We ran r2SCAN meta-GGA on a Ga atom (bonded to 4 O; 3.35 Å from the defect) at interstitial H (charge +1; as a hydroxyl; nearest metals In at 2.4 Å, In at 2.6 Å, Ga at 2.9 Å, Ga at 3.0 Å and Zn at 3.2 Å) in amorphous InGaZnO4 of low density (5.24 g/cm³) (remark: not checked against measurements; a learned potential made the glass; without the cell's charged background, about 0.2 eV higher per unit of positive charge; with the core hole its sign may differ) and found that its initial-state Ga 1s core-level shift (CLS) from the mean Ga binding energy in the defect-free film is -0.48 eV and its initial-state ΔBE(Ga 1s) vs. the same atom without the defect is 0.15 eV. We ran r2SCAN meta-GGA on a Ga atom (bonded to 4 O; 3.30 Å from the defect) at an O vacancy (charge 0; the missing O was bonded to 3 Ga; nearest metals Ga at 1.5 Å, Ga at 1.6 Å, Ga at 2.5 Å, Ga at 3.3 Å and Ga at 3.3 Å) in glassy Ga₂O₃ (remark: not checked against measurements; a learned potential made the glass; with the core hole its sign may differ) and found that its initial-state Ga 1s core-level shift (CLS) from the mean Ga binding energy in the defect-free film is 0.13 eV and its initial-state ΔBE(Ga 1s) vs. the same atom without the defect is 0.17 eV.